First-principles data

DFT-PBEsol predicts that selenium on the oxygen site (SeO) in IrSc$_3$O [Cmcm, orthorhombic] (1 in 6) has a density of states within about 0.4 eV of the Fermi energy of 0.744 states/eV per atom. DFT-HSE06 gives Ga$_2$Au$_3$AgTi$_2$ [P4mm, tetragonal] a density of states within about 0.4 eV of the Fermi energy of 0.402 states/eV per atom, a spin polarization ratio near the Fermi energy of 8.36 %, a highest spin magnetic moment among all atomic sites of 0.999 Bohr magnetons and a TiAu$_2$Ga–TiAg$_2$Ga mixing energy (P4/mmm endmembers as reference) of -9.174 meV/atom. DFT-PBEsol gives a neutral ruthenium antisite on the niobium site (RuNb) in Ru$_4$NbY$_3$ [P4/mmm, tetragonal] (32-atom cell, from the pure elements) a formation energy E$_f$ of 2.44 eV. DFT-PBEsol gives magnesium on the tantalum site (MgTa) in TaB$_2$ [P$\bar{3}$m1, trigonal] (1 in 18) a density of states within about 0.4 eV of the Fermi energy of 0.296 states/eV per atom.